1. GaP(001) contacted by Tm: r2SCAN interfacial energy -3.23 J m⁻²
2. Ge(001) contacted by Ni₂In₃: r2SCAN interfacial energy 0.83 J m⁻²
3. AlSb(110) contacted by Ni: r2SCAN interfacial energy 0.28 J m⁻²
4. AlGaN₂(0001̄) contacted by Pd₅B₂: r2SCAN interfacial energy 1.77 J m⁻²
5. NiSi on 3C-SiC(001): r2SCAN interfacial energy 1.90 J m⁻²
6. Si(001) contacted by TaSi₂, with Li segregation: r2SCAN interfacial energy 1.43 J m⁻²
7. Si(111) contacted by C₄₉-TiSi₂, with F segregation: r2SCAN interfacial energy 0.44 J m⁻²
8. Si(001) contacted by GdSi, with In segregation: r2SCAN interfacial energy 0.81 J m⁻²
9. BeTe(001) contacted by PtSi: r2SCAN interfacial energy 0.99 J m⁻²
10. ZnO(0001) contacted by NbB₂: r2SCAN interfacial energy -0.95 J m⁻²
11. Si(111) contacted by Ca: r2SCAN interfacial energy -1.73 J m⁻²
12. AlGaN₂(101̄0) contacted by CuAl₂: r2SCAN interfacial energy 0.60 J m⁻²
13. AlGaN₂(101̄0) contacted by Zr₃Ir: r2SCAN interfacial energy -0.32 J m⁻²
14. Si(001) contacted by Hf₅Si₃, with Sb segregation: r2SCAN interfacial energy 0.93 J m⁻²
15. AlP(001) contacted by Lu: r2SCAN interfacial energy -1.35 J m⁻²
16. Mo2N on GaP(110): r2SCAN interfacial energy 1.44 J m⁻²